{"formula": "Sr₄CrFeO₆", "sg": "C2/m", "xc": "TM", "remark": "not the ground state; doubtful: the run may have ended in a false, metastable or unconverged electronic or spin state", "net magnetic moment [μB per atom]": 0.50}